Computed values

Crystal; Space group; System; Theory; Result; experiment
tetragonal SmTiPt6; P4/mmm, No. 123; -; r²SCAN; "calculated density 17.33 g cm⁻³; decomposition energy ΔEd (compound minus competing phases) 4 meV/atom; N(EF) 0.42 per eV per atom"; -
orthorhombic La3Cu4Ge4(112); Immm, No. 71; -; r²SCAN; work function 3.52 eV; -
monoclinic ordered Ba0.25Sr1.75Ti3O8; Cm, No. 8; -; HSE; cell volume per atom 13.4 Å^3/atom; -
orthorhombic BiInO4; Cmmm, No. 65; -; r²SCAN+rVV10; "elastic shear modulus 64 GPa; Young modulus 170 GPa"; -
orthorhombic CsEr2Ag3Te5(010); Cmcm, No. 63; -; r²SCAN+rVV10; surface energy 0.35 J/m^2; -
monoclinic Zn4Fe4Rh3RuO16; C2/m, No. 12; -; HSE; ΔHf -1.43 eV/atom; -
monoclinic Gd12Nb3AsO28; C2/m, No. 12; -; r²SCAN; cell volume per atom 13.4 Å^3/atom; -
triclinic Ti2Ta4Nb5(010); P-1, No. 2; -; r²SCAN; work function 4.14 eV; -
monoclinic NbPd2Te3; P21/m, No. 11; -; optB86b-vdW; "calculated density 7.84 g cm⁻³; decomposition energy ΔEd (compound minus competing phases) 10 meV/atom; N(EF) 0.53 per eV per atom"; -
monoclinic La6Rh3Te; P21/m, No. 11; -; r²SCAN+rVV10; K0 52 GPa; -
Pd12Au3Sb; Im-3m; -; r²SCAN; ΔHf -0.17 eV/atom; -
MnCr2O4; Fd-3m; -; r²SCAN+rVV10; net spin moment 0.29 μB/atom; saturation moment per atom 0.171 μB (spinel, 4 K)
cubic MgCr2; Fd-3m, No. 227; spin polarisation off; r²SCAN; ΔHf 0.68 eV/atom; -
Sc3Se; Cmcm; (023) surface; r²SCAN; work function 3.46 eV; -
monoclinic Nd4SmN4(31-2); C2/m, No. 12; -; r²SCAN; work function 2.57 eV; -
LaInS3; Pnma; -; r²SCAN; cell volume per atom 22.2 Å^3/atom; -
hexagonal yttrium disilicide; P6/mmm, No. 191; isolated In impurity; GGA-PBEsol; "solution energy of In 0.70 eV; solution enthalpy ΔH_sol of In at the solid solubility limit 0.70 eV; In-induced volume change per dopant atom 12.4 Å^3"; -
orthorhombic HfV2O6; Pbcn, No. 60; -; HSE; "calculated minimum direct band gap 2.20 eV; calculated density 6.84 g cm⁻³; decomposition energy ΔEd (compound minus competing phases) 30 meV/atom"; -
rhombohedral Ca4N2HI; R-3m, No. 166; -; r²SCAN+rVV10; "elastic shear modulus 40 GPa; Young modulus 97 GPa"; -
D03 TaW3; -; -; r²SCAN+rVV10; "calculated density 18.79 g cm⁻³; decomposition energy ΔEd (compound minus competing phases) 6 meV/atom; atomisation energy per atom 8.47 eV/atom; N(EF) 0.40 per eV per atom"; -
orthorhombic Ni5Zn2Sb; Cmmm, No. 65; -; r²SCAN; "elastic shear modulus 47 GPa; Young modulus 130 GPa"; -
rhombohedral ErZr2Fe9; R-3m, No. 166; -; r²SCAN; K0 141 GPa; -
Ca2TaMoO6; P21/m; -; HSE; calculated band gap 2.24 eV; -
Sm5Ir3; P4/ncc; (321) surface; r²SCAN; work function 3.03 eV; -
tetragonal AgMg2AlTe4; I-42m, No. 121; -; the study of doping limits (r²SCAN, against HSE06's band edges); "n-type doping limit below the CBM 0.93 eV; EF − EV at the p-type doping limit 0.54 eV; min(n-type doping limit below CBM, p-type doping limit above VBM) 0.54 eV"; -
tetragonal ordered Cd0.5Zn0.5SiP2; I-4, No. 82; Ag_Zn center; the study of a defect (r²SCAN, along one configuration coordinate); full width at half maximum of the defect emission at 300 K 0.17 eV; -
cubic SmAg4Cd(111); F-43m, No. 216; sites: 2; RPA, on RPBE's structures; RPA adsorption energy of CO -0.71 eV; -
monoclinic molybdenum ferrite; Cm, No. 8; -; r²SCAN; ΔHf -1.64 eV/atom; -
NaUF6; Fm-3m; (100) surface; the study of adsorption in HSE06 (starting from r²SCAN+rVV10's structures); E_ads of CO (HSE06) -0.10 eV; -
orthorhombic Sc3Cu4Ge4; Immm, No. 71; -; r²SCAN+rVV10; "elongation of the crystal's equilibrium form 1.03; flatness of the Wulff construction 1.13; area fraction of the dominant facet family in the Wulff shape 38 %; average surface energy of the equilibrium crystal shape 1.65 J/m^2; nanoparticle formation energy (size 5 nm) -0.429 eV/atom; Wadell sphericity of the Wulff polyhedron 0.95"; -
monoclinic Zn3TeS2; Cc, No. 9; In_Zn center; r²SCAN, against HSE06's band edges; "donor transition level of the dopant below the conduction-band minimum 0.70 eV; deepest defect energy level (above the VBM or below the CBM, whichever is closer) 0.70 eV"; -
tetragonal Sc6Rh5(001); I4/mmm, No. 139; slab: large; r²SCAN; OH adsorption energy (r2SCAN) -2.42 eV; -